Compound & Case & Method & Remark & Dopant or impurity segregation energy, bulk Mo substitutional site as zero (negative if trapped) [eV] \\
\hline
Bi at the Σ13 (510)[001] symmetric tilt grain boundary in bcc Mo & substituting on the most open Mo site, one solute atom per 0.76 nm² & r²SCAN & this method missed its lab check & -1.93 \\